When a 2D slab of TiMoTe4 [Pmn2_1] (1 layer) is calculated with rev-vdW-DF2, the formation energy is -0.28 eV/atom.

When ScSnSe2I [I-4m2] is calculated with HSE, the calculated band gap is 1.07 eV.

When the (110) surface of TaNbC2 [P4/mmm] (6.7 Å film) is calculated with r²SCAN (remark: doubtful: it includes the strain energy of another functional's geometry), the surface energy is 1.54 J/m2.

We ran LDA on the (110) facet of Al2MnCu [P4/mmm] (7.9 Å film) and found that its magnetic moment is 0.68 μB/atom.

When Sn3Si [I-42d] is calculated with PET-OMAD-S (machine-learned potential), the energy of mixing from Sn and Si in the I41/amd structure is 89.92 meV/atom.

When a neutral missing gallium atom (10-fold site) in PdGa5 [I4/mcm] (48-atom cell, Ga-rich) is calculated with GGA-PBEsol (remark: doubtful), the formation energy is 0.48 eV.

When a substitutional nitrogen impurity at the oxygen site (site 3 of 5) in Zn2VAsO7 [Cm] (1 in 21) is calculated with GGA-PBEsol, the net spin moment of the cell is 1 μB and the largest spin moment on one atom is 0.495 μB.

When CaSnPb2 [P4/mmm] is calculated with r²SCAN, the density of states within about 0.4 eV of the Fermi level is 0.415 states/eV per atom.